Simulation summary

1. amorphous InGaZnO4 (cooled at 270 K/ps), O atom (bonded to 2 In and 2 Zn; 3.61 Å from the defect) at interstitial H (charge -1; as a hydroxyl; nearest metals Ga at 2.5 Å, In at 2.7 Å, Zn at 3.0 Å, In at 3.4 Å and In at 3.5 Å): LAK on r2SCAN geometries (remark: such values missed their lab check; a learned potential made the glass; it may ionize in a larger cell; metals trap two of the electrons, and in HSE06 such forms are almost never as stable as charge +1) C_Q (e²qQ/h) of ¹⁷O -1.05 MHz